Task: estimate the DD-PBE0 result for a-In-Ga-Zn-O (In:Ga:Zn = 1:3:2) containing an Cl_i defect (at a site where it rests at charge -1 as a chloride ion, with Cl bonded to Zn at 2.37 Å, Ga at 2.60 Å, In at 2.89 Å, Fermi level at the conduction band minimum, against ½Cl2) (remark: a learned potential made the glass; not checked against measurements; one site in one model).
Answer: energy required to form the defect in charge state -1 -1.91 eV